| Crystal | Space group | Functional | Remark | Average distance from Zr to its 4 nearest neighbors [Å] |
|---|---|---|---|---|
| ZrTi2Si3O12 | P1 | DFT (PBEsol) | - | 1.953 |
| ordered Hf0.5Zr0.25Ti0.25O2 | I-4 | DFT (PBEsol) | doubtful | 2.035 |